SCAN+rVV10 run on SiGeC2 (space group P-4m2, no. 115) finished: SiC–GeC mixing energy (F-43m endmembers as reference) = 6.426 meV per atom
B3LYP run on SiGe3C4 (space group P-43m) (remark: doubtful: it includes the strain energy of another functional's geometry) finished: SiC–GeC mixing energy (F-43m endmembers as reference) = 6.587 meV per atom
HSE06 run on Si3GeC4 (space group P-43m, no. 215) (remark: doubtful: it includes the strain energy of another functional's geometry) finished: SiC–GeC mixing energy (F-43m endmembers as reference) = 6.403 meV per atom